Calculated properties

When a ligand-transfer intermediate in the gas-phase reaction B(CH2CH3)2(CH3) + Zn(C2H5)2 → B(CH2CH3)3 + Zn(C2H5)(CH3) (singlet state, old and new bonds both present) is calculated with ωB97X-D3(BJ), the Mayer bond order (MBO) of the additional C–Zn bond linking the reactants is 0.19 and the net charge of the first reactant fragment from Hirshfeld population analysis is -0.24 e.